Computed values

DFT (PBEsol) predicts that GaVO4 [I41/a] has a static relative permittivity of 9.8.

DFT (r2SCAN) predicts that Ba3Mg3SbAs2H3 [R3] has a static relative permittivity of 14.3.